r²SCAN run on Sr2NiNbO6 (I4/m), (100) surface finished: γ_surf = 1.29 J/m2
r²SCAN+rVV10 run on RbHo2Cu3S5 (rubidium holmium copper sulfide) (No. 63) (remark: 4f moments left out) finished: magnetic moment per atom = 0.00 Bohr magnetons per atom
r²SCAN+rVV10 run on Rb2CrF5 (Pnma) finished: elastic shear modulus = 25 GPa, Young's modulus = 63 GPa
the RPA on formation and cohesion (on r²SCAN's orbitals) run on BABF (No. 176) finished: RPA cohesive energy = 5.90 eV atom⁻¹, ΔE_f^RPA = -3.47 eV atom⁻¹
r²SCAN+U+rVV10 run on GaV3O9 (gallium vanadium oxide) (No. 9) finished: crystal density = 3.26 g/cm3, decomposition energy ΔE_d (compound minus competing phases) = 29 meV atom⁻¹
r²SCAN run on Th2AsON (No. 156) finished: ΔH_f = -2.54 eV atom⁻¹
DD-RSH-CAM with spin-orbit coupling run on usovite (Al2MgCaBa2F14) finished: calculated energy gap = 13.83 eV
r²SCAN run on Sc2TeS2 (Immm) finished: magnetic moment per atom = 0.00 Bohr magnetons per atom